{"formula": "Ti5CuAl4", "sg": "P4/mmm", "case": "(101) surface plane, 5.5 Å film", "xc": "LDA", "remark": "doubtful: it includes the strain energy of another functional's geometry", "surface energy γ [J/m^2]": 2.54}
{"formula": "CrRh5", "sg": "Cmmm", "case": "(010) surface plane, 16.8 Å film", "xc": "r2SCAN", "surface energy γ [J/m^2]": 2.46}
{"formula": "RbAg2Cl3", "sg": "Immm", "case": "(100) surface, 8.5 Å film", "xc": "LDA", "remark": "doubtful: it includes the strain energy of another functional's geometry", "surface energy γ [J/m^2]": 0.31}
{"formula": "V4AuSiC2", "sg": "P-6m2", "case": "(11-20) surface, 7.3 Å film", "xc": "vdW-DF-C09", "remark": "doubtful: it includes the strain energy of another functional's geometry", "surface energy γ [J/m^2]": 3.22}